First-principles data

ordered Hf₀.₅Ti₀.₅N (P4/mmm), ε_biax = +2% in the (001) plane
functional: PBE
lowest q = 0 optical phonon frequency ν_opt (minus sign if imaginary): 192.3 cm^-1

Zr2VPd3Si3 (Amm2)
functional: PET-OMat-S (machine-learned potential)
remark: without LO-TO splitting
maximum zone-center phonon frequency (no LO-TO splitting): 369 cm^-1

Sn₄SSeTe₂ (P2/m)
functional: PBE
density: 5.937 g/cm^3
mean nearest-neighbour distance: 3.032 angstrom
unit-cell parameter a: 7.540 angstrom
lattice constant b: 4.372 angstrom
c-axis lattice parameter: 7.571 angstrom
∠(a, c) of the conventional cell: 109.5 °

NiPtF6 (R-3), -1.5% biaxial strain in the (0001) plane
functional: LDA
net spin moment: 0.25 μ_B/atom
lab value: unstrained NiPtF6 (LiSbF6 type, R-3): saturation moment per atom = 0.136 μB (4.2 K, magnetization vs 1/H)

Cu₂FeSnS₄ (Fmm2), ε_biax = +3% in the (001) plane
functional: LAK
net spin moment: 0.00 μ_B/atom

In₂Ga₂SSe₃ (R3m), ε_biax = -1.6% in the (0001) plane
functional: PET-OMAD-S+D3(BJ) (machine-learned potential)
V/N: 23.8 Å^3/atom

IrCoAgAl (F-43m)
functional: PET-OMat-S (machine-learned potential)
V/N: 14.2 Å^3/atom

ordered Sn₀.₅Ge₀.₂₅Si₀.₂₅ (C2/m), ε_biax = +3% in the (100) plane
functional: r2SCAN
theoretical Eg: 0.00 eV

Ca₃HgCu₂O₆ (P2/m)
functional: SevenNet-0 (machine-learned potential)
remark: without LO-TO splitting
maximum zone-center phonon frequency (no LO-TO splitting): 797 cm^-1

B2 CoFe (Pm-3m), at 3 GPa
functional: LDA (VWN)
net spin moment: 2.18 μ_B/atom
lab value: CoFe (CuZn type, Pm-3m) at ambient pressure: saturation moment per atom = 2.35 μB (0 K, ordered state)

Sc₂CO (R3̄m), ε_biax = +1.6% in the (0001) plane
functional: LDA
theoretical Eg: 0.00 eV

Hf₂SnSiO₈ (I4̄m2), ε_biax = +3% in the (100) plane
functional: r2SCAN
E_strained − E_unstrained: 23.03 meV per atom
average in-plane stress (tensile positive): 10.04 GPa

Ru₂NS (Pmm2)
functional: LDA
theoretical Eg: 0.00 eV

pyrochlore Bi2Sn2O7 (Fd-3m), at 4.5 GPa
functional: HSE06@PBE
theoretical Eg: 3.84 eV
lab value: Bi2Sn2O7 (phase not stated) at ambient pressure: optical gap = 2.75 eV (Tauc plot, hydrothermal powder, UV-vis diffuse reflectance)

NaCoMnF6 (P42nm)
functional: PBE+U
V/N: 12.7 Å^3/atom

ordered Hf₀.₅Zr₀.₅O₂ (Cmmm)
functional: WC
remark: doubtful: it includes the strain energy of another functional's geometry
energy relative to the Pmmn phase: 33.78 meV per atom

ordered Sn₀.₇₅Ge₀.₂₅O₂ (C2/m), ε_biax = +1.5% in the (001) plane
functional: PET-OMat-S (machine-learned potential)
V/N: 12.0 Å^3/atom

NiPtGeSi (Pm)
functional: PBE
density: 10.13 g/cm^3
mean nearest-neighbour distance: 2.380 angstrom
unit-cell parameter a: 5.554 angstrom
lattice constant b: 3.512 angstrom
c-axis lattice parameter: 5.957 angstrom
∠(a, c) of the conventional cell: 90.44 °

Mg₈Se₂Te₃S₃ (Pm)
functional: PBE
E_f: -1.14 eV per atom

Ca₂ZrTiO₆ (Pmm2)
functional: PBEsol
hole effective mass mh* harmonically averaged over directions: 1.625 m_e

BeCd2HgTe4 (Pm)
functional: PBE
V/N: 32.5 Å^3/atom

WZrS2Se2 (Pm)
functional: r2SCAN+D3(BJ)
mean bond length between the Zr site and its 6 nearest neighbours: 2.613 angstrom

BiVSe4 (Cm), at 2 GPa
functional: LDA
V/N: 21.9 Å^3/atom

Na₂Ga₂Se₃Te (P3m1), lattice parameters set to In₂Ga₂Se₃Te values
functional: rev-vdW-DF2
mean density of states in a window of roughly ±0.4 eV centred on EF: 0.652 states/eV per atom

Zr₂As₃PS₁₂ (Pm), [001]–[010] shear strain: +2.25%
functional: r2SCAN+D3(BJ)
static εr: 10.6

Ca₃CS (Pm3̄m)
functional: rSCAN
lowest q = 0 optical phonon frequency ν_opt (minus sign if imaginary): -107.8 cm^-1

Heusler MnPt₂Al, lattice parameters set to MnAu₂Al values
functional: LDA
mean density of states in a window of roughly ±0.2 eV centred on EF: 0.522 states/eV per atom
avg. Fermi velocity vF: 6.434 10⁵ m/s
spin polarization near EF: -17.66 %
largest single-site spin moment (m_max): 3.771 Bohr magnetons

FeAgSi₂ (Pmn2₁), at p = 6 GPa
functional: PET-OMat-S (machine-learned potential)
V/N: 13.6 Å^3/atom

WSeO₆ (Pmma)
functional: PBEsol
mean density of states in a window of roughly ±0.4 eV centred on EF: 0.381 states/eV per atom

Ga₄As (P4̄3m)
functional: PBEsol
mean density of states in a window of roughly ±0.2 eV centred on EF: 0.383 states/eV per atom

Cs₂AuGaI₆ (P4/mmm)
functional: r2SCAN
V/N: 39.5 Å^3/atom

CaSnCl4 (P4/nmm)
functional: rev-vdW-DF2
hole effective mass mh* harmonically averaged over directions: 1.520 m_e